First-principles data

Compound	Space group	Case	Theory	Remark	Result
pristine Ge(100) in the p(2×2) asymmetric-dimer structure	-	recoil ejection of Ge from the surface, primary knock-on atom: outermost Ge with 3 Ge–Ge bonds to the surface, 6.674 eV along the outward normal, 1.28 nm² simulation cell, 0 K, one trajectory	r2SCAN molecular dynamics	-	germanium height increase Δh at 13.92 fs 0.57 Å; germanium height increase Δh at 25.88 fs 1.02 Å; germanium height increase Δh at 42.75 fs 1.55 Å; germanium height increase Δh at 63.22 fs 2.07 Å; germanium height increase Δh at 82.89 fs 2.51 Å; germanium height increase Δh at 109.53 fs 3.01 Å
formation of CH3* and SiF2* from SiF2CH3* on (10-11)-oriented hexagonal MoSi2 with a terminating Si layer	-	-	optB88-vdW//rev-vdW-DF2	the same calculation in rev-vdW-DF2 missed its lab check	intrinsic activation energy of the surface step, from the adsorbed reactant 0.58 eV
Ru5Si3	Pbam	r2SCAN structure, axes c < a < b	PBEsol + Boltzmann transport with a constant mean free path	not checked against measurements	transverse orbital magnetoresistance Δρ/ρ at Bλ = 100 T nm (averaged over three axes) 2.5 %; transverse orbital magnetoresistance Δρ/ρ at Bλ = 1000 T nm (averaged over three axes) 47 %; longitudinal orbital magnetoresistance Δρ/ρ at Bℓ = 100 T nm, averaged over three axes 1.1 %; longitudinal orbital magnetoresistance Δρ/ρ at Bℓ = 1000 T nm, averaged over three axes 20 %
MoOBr3* on O-precovered Mo(110), 8.0 O nm⁻²	-	in-plane cell area 1.12 nm²	optB88-vdW//rev-vdW-DF2	the same calculation in rev-vdW-DF2 missed its lab check on clean surfaces; the layer rearranges into a higher form than its reference, and a lower one may exist	E_ads (negative if bound) -3.97 eV; change in E_ads with respect to the pristine surface (positive = less strongly bound) 1.84 eV
clean (10-10) surface of AlN	-	surface Al atom (bonded to 3 N, and to C of the adsorbate; 0.1 Å below the adsorbate-free surface's top heavy atom) beside reacted SiMe3Cl (split into C3H9Si (on Al and N) and Cl (on Al)), surface coverage 1.08 nm⁻²	HSE06 ΔSCF on r2SCAN+rVV10 geometries	its lab check passed, but had no case like this; other products may be lower	Al 2p3/2 BE shift from the substrate signal 0.68 eV
hydroxylated wz-ZnO(0001) (5.6 μ-OH nm⁻²)	-	In atom (in C2H6In; bonded to 2 C, and to 2 O of the surface) of reacted InMe3 (split into C2H6In (on O) and CH3 (on Zn)), surface coverage 0.92 nm⁻²	r2SCAN+rVV10	the slab has an unscreened polarization field; other products may be lower	min. In-C bond distance 2.16 Å; maximum bond distance r_max(In–C) 2.17 Å; In(adsorbate)-O(surface) bond distance 2.15 Å; height h above the top non-H atom of the adsorbate-free slab 2.1 Å
conversion of [B(OH)3] to [B(C2H3O2)(OH)2] in water with uptake of C2H4O2 and release of H2O	-	ligand, in any protonation state: acetate	ωB97M-V/SMD//B3LYP-D4 with 12 explicit outer waters	not checked against measurements, and ωB97M-V/SMD's mean absolute error on binding constants is 1.8 log units	logarithmic equilibrium constant log K at 25 °C -4.9; standard reaction Gibbs energy at 25 °C 28.1 kJ mol⁻¹
low-density a-InGaZnO4 (ρ = 4.75 g/cm³)	-	O atom (neighbours Ga at 1.84 Å (which has 4 O), Ga at 1.88 Å (3 O), Ga at 1.94 Å (4 O); 2.72 Å from the defect) at an O vacancy (charge +1; the missing O was bonded to 2 In and 1 Ga; nearest metals Ga at 1.8 Å, In at 2.3 Å, In at 2.6 Å, Zn at 2.7 Å and Ga at 3.1 Å)	LAK on r2SCAN geometries	a learned potential made the glass; this form is never the stable one in HSE06	Ns↑ − Ns↓ in the atom's PAW sphere 0.007 electrons; p contribution to the atom's net spin in its projector augmented-wave (PAW) sphere 0.057 electrons